Simulation summary

Crystal & Space group & Functional & Result \\
\hline
Fe3 O12 Sr4 Zn1 & #229 & r2SCAN+U & wavelength of the dip in reflectivity 600 nm; reflectance at the dip 22 % \\
Bi2 K1 Rb5 & #187 & r2SCAN+rVV10 & mean Bader effective charge Q$_{B}$ of Rb 0.66 e; mean Bader effective charge Q$_{B}$ of K 0.69 e; mean Bader effective charge Q$_{B}$ of Bi -2.00 e \\
Ca4 Sb3 & #220 & r2SCAN+rVV10 & V$_{zz}$ at the Ca nucleus -0.61 ×10²¹ V/m²; η$_{Q}$(Ca) 0.00; Ca quadrupolar coupling magnitude 0.606 MHz; highest pure quadrupole resonance frequency of calcium 0.130 MHz; V$_{zz}$ at the Sb nucleus 5.02 ×10²¹ V/m²; η$_{Q}$(Sb) 0.00 \\
Y2S2BrCl & Pmm2 & r2SCAN+rVV10 shifted to the HSE06 gap & refractive index along the a axis at 589 nm 2.17; refractive index n along [010] at λ = 589 nm 2.25; real part of the refractive index for E ∥ c at 589 nm 2.08 \\
Ag1 Bi2 Sr1 & #129 & r2SCAN+rVV10 & PDOS(E$_{F}$) of strontium 4d orbitals per eV per atom of Sr 0.38; PDOS(E$_{F}$) of silver 4d orbitals per eV per atom of Ag 0.11; PDOS(E$_{F}$) of bismuth 6s orbitals per eV per atom of Bi 0.022; PDOS(E$_{F}$) of bismuth 6p orbitals per eV per atom of Bi 0.77 \\
Cl2 Cs2 Eu1 I2 & #139 & r2SCAN+rVV10 & effective density of states in the valence band at 300 K 8.1e+20 cm^-3; splitting between the top valence band and the next same-spin band 0.00 eV \\
NaEuP2O7 & P21/c & DFT-r2SCAN & stiffness coefficient c$_{11}$ 172 GPa; stiffness coefficient c$_{12}$ 42.4 GPa; stiffness coefficient c$_{13}$ 53.4 GPa; stiffness coefficient c$_{22}$ 113 GPa; stiffness coefficient c$_{23}$ 42.2 GPa; stiffness coefficient c$_{33}$ 162 GPa \\
La5 Pt1 Sb2 & #55 & r2SCAN+rVV10 & electron occupation of the 5d subshell per lanthanum atom 2.2; barycentre of the filled part of the La 5d band referenced to the Fermi energy -1.93 eV; electron occupation of the 4f subshell per lanthanum atom 0.1; barycentre of the filled part of the La 4f band referenced to the Fermi energy -1.89 eV; electron occupation of the 5d subshell per platinum atom 8.7; barycentre of the filled part of the Pt 5d band referenced to the Fermi energy -3.89 eV \\